Formula  Symmetry  Case  Theory  Remark  Result
Si2CGe  P3m1  B substituting for C, 1 in 9  DFT (PBEsol)  -  density of states within about 0.4 eV of the Fermi level 0.187 states/eV per atom
Hf$_{3}$As$_{2}$S$_{3}$  P$\bar{6}$2m, no. 189  neutral v$_\text{As}$, 24-atom simulation cell  DFT (PBE)  -  density of states within about 0.4 eV of the Fermi level 0.226 states/eV per atom
TaTiC  Imma, no. 74  neutral Ta$_\text{i}$, 24-atom simulation cell  DFT (r2SCAN)  -  density of states within about 0.4 eV of the Fermi level 0.518 states/eV per atom
ordered Si$_{2.5}$Ge$_{0.5}$C$_{2}$  Cm, no. 8  Ga$_\text{Si}$ (site 2 of 5), substituted fraction x = 1/15  DFT (PBE)  doubtful: the k-mesh, or the interpolation on it, may be too coarse  density of states within about 0.4 eV of the Fermi level 0.050 states/eV per atom
NiCoSi$_{2}$As$_{2}$  R3m, no. 160  neutral v$_\text{As}$ (next to 3 Co, 1 Ni and 6 Si), 24-atom simulation cell  DFT (PBE)  -  density of states within about 0.4 eV of the Fermi level 0.491 states/eV per atom
ordered In$_{0.5}$Ga$_{0.5}$Te  Pm, no. 6  -  DFT (r2SCAN)  -  density of states within about 0.4 eV of the Fermi level 0.393 states/eV per atom
Si4Ge3C  P-43m  P substituting for Ge, 1 in 24  GFN1-xTB (tight binding)  -  density of states within about 0.4 eV of the Fermi level 0.132 states/eV per atom
NiPtCo  P4/nmm, no. 129  -  revTPSS  -  density of states within about 0.4 eV of the Fermi level 1.145 states/eV per atom; spin polarisation near the Fermi level -58.10 %; largest spin moment on one atom 1.800 μB
GaAlNP  Pmm2  Sn substituting for Ga, 1 in 8  DFT (r2SCAN)  -  density of states within about 0.4 eV of the Fermi level 0.067 states/eV per atom
PbSn$_{2}$La  P4/mmm, no. 123  -  revPBE  -  density of states within about 0.4 eV of the Fermi level 0.604 states/eV per atom
hexagonal HfB$_{2}$  -  neutral O$_\text{i}$, 24-atom simulation cell  DFT (PBEsol)  -  density of states within about 0.4 eV of the Fermi level 0.139 states/eV per atom
ordered SrCuSi$_{0.5}$Ge$_{0.5}$  Pmm2, no. 25  -  DFT (PBEsol)  -  density of states within about 0.4 eV of the Fermi level 0.552 states/eV per atom
WN  P3m1, no. 156  with +1% equibiaxial strain applied parallel to (0001)  DFT (PBEsol)  -  density of states within about 0.4 eV of the Fermi level 0.505 states/eV per atom
ordered W$_{0.5}$Mo$_{0.5}$SeTe  Pm, no. 6  Sb$_\text{Se}$ (site 3 of 4), doped with 12.5% antimony  PBE+D3(BJ)  -  density of states within about 0.4 eV of the Fermi level 0.315 states/eV per atom
hexagonal WC  P-6m2  O substituting for C, 1 in 18  r2SCAN+rVV10  -  density of states within about 0.4 eV of the Fermi level 0.097 states/eV per atom
Ni$_{2}$PtMn$_{3}$Sb$_{3}$  P3m1, no. 156  neutral O$_\text{i}$, 36-atom simulation cell  r2SCAN+rVV10  -  density of states within about 0.4 eV of the Fermi level 0.298 states/eV per atom; spin polarisation near the Fermi level 43.44 %; net spin moment of the cell 48.43 μB; largest spin moment on one atom 3.945 μB